First-principles data

Task: estimate the r2SCAN result for CsCuO (Cmcm, No. 63).
Answer: optical dielectric constant calculated with r2SCAN 3.81

Q: What does r2SCAN give for Mg2TiO4 (Pnma)?
A: The optical dielectric constant calculated with r2SCAN is 3.38.

Task: estimate the r2SCAN result for Rb$_3$Tl$_2$Cl$_5$ (P4/mmm, No. 123).
Answer: optical dielectric constant calculated with r2SCAN 3.39

Q: What does r2SCAN give for GaAl4Sb5 (Imm2)?
A: The optical dielectric constant calculated with r2SCAN is 10.94.

Task: estimate the r2SCAN result for K$_2$AgP (Cmcm, No. 63).
Answer: optical dielectric constant calculated with r2SCAN 5.96

Task: estimate the r2SCAN result for Tl$_2$Hg$_3$SeS$_3$ (Cc, No. 9).
Answer: optical dielectric constant calculated with r2SCAN 8.78

Task: estimate the r2SCAN result for NaH2S(SeH) (Pmc21).
Answer: optical dielectric constant calculated with r2SCAN 3.13

Task: estimate the r2SCAN result for Sr$_2$SiSeS$_3$ (P2$_1$, No. 4).
Answer: optical dielectric constant calculated with r2SCAN 4.43